BaGa2GeS6 (space group P1) was studied in r2SCAN+rVV10, where its shear modulus μ equals 20 GPa and its modulus of elasticity equals 52 GPa.

RhSbSe (space group P213) was studied in r2SCAN+rVV10, where its shear modulus μ equals 77 GPa and its modulus of elasticity equals 193 GPa.

Ca1 Mo1 N2 (space group P6$_{3}$/mmc, no. 194) (treated as non-magnetic) was studied in DFT-r2SCAN, where its shear modulus μ equals 163 GPa and its modulus of elasticity equals 396 GPa.

Al4GeS4 (space group Pa-3) was studied in DFT-r2SCAN, where its shear modulus μ equals 33 GPa and its modulus of elasticity equals 79 GPa.

Within DFT-r2SCAN, Ca2 Nb1 O6 Y1 (space group P2$_{1}$/c, no. 14) is found to have a shear modulus μ of 81 GPa and a modulus of elasticity of 206 GPa.

Within DFT-r2SCAN, Ba5 La3 Te8 (space group R$\bar{3}$m, no. 166) is found to have a shear modulus μ of 22 GPa and a modulus of elasticity of 55 GPa.

Within DFT-r2SCAN, Ca1 Cd1 O2 (space group Pnma, no. 62) is found to have a shear modulus μ of 50 GPa and a modulus of elasticity of 134 GPa.

Within DFT-r2SCAN, BaTa2O6 (space group Pbam) is found to have a shear modulus μ of 70 GPa and a modulus of elasticity of 180 GPa.

Cu8 Mn1 (space group I4/mmm, no. 139) was studied in r2SCAN+rVV10, where its shear modulus μ equals 56 GPa and its modulus of elasticity equals 149 GPa.

Within DFT-r2SCAN, wolframite-type scandium tantalate is found to have a shear modulus μ of 79.4 GPa and a modulus of elasticity of 209 GPa.

Al1 As1 Cd1 Te1 (space group R3m, no. 160) was studied in r2SCAN+rVV10, where its shear modulus μ equals 25 GPa and its modulus of elasticity equals 66 GPa.

B4 Lu2 O9 (space group P$\bar{1}$, no. 2) was studied in r2SCAN+rVV10, where its shear modulus μ equals 95 GPa and its modulus of elasticity equals 241 GPa.

Within r2SCAN+U, Ga4 O9 V2 (space group C2/m, no. 12) is found to have a shear modulus μ of 58 GPa and a modulus of elasticity of 156 GPa.

S2 Sc4 Tl1 (space group Cmcm, no. 63) was studied in r2SCAN+rVV10, where its shear modulus μ equals 48 GPa and its modulus of elasticity equals 123 GPa.

Ag1 K1 P1 S3 (space group C2/m, no. 12) was studied in r2SCAN+rVV10, where its shear modulus μ equals 11 GPa and its modulus of elasticity equals 28 GPa.

Within r2SCAN+U, PbV4O9 (space group P4/n) is found to have a shear modulus μ of 36 GPa and a modulus of elasticity of 87 GPa.